URb2Sb2Se6 (C2/m, No. 12) / r²SCAN+rVV10 / mean atoms-in-molecules (AIM) charge on Rb: 0.81 e / mean atoms-in-molecules (AIM) charge on U: 1.97 e / mean atoms-in-molecules (AIM) charge on Sb: 1.08 e / mean atoms-in-molecules (AIM) charge on Se: -0.96 e